Simulation summary

We ran r2SCAN + T-matrix on Sn on Si's site in 4H-SiC (P63mc) (4H polytype, hexagonal (h) Si site, neutral) (remark: not checked against measurements) and found that its lowest phonon scattering resonance frequency (sharp or broad) from phase-shift analysis is 4.8 THz.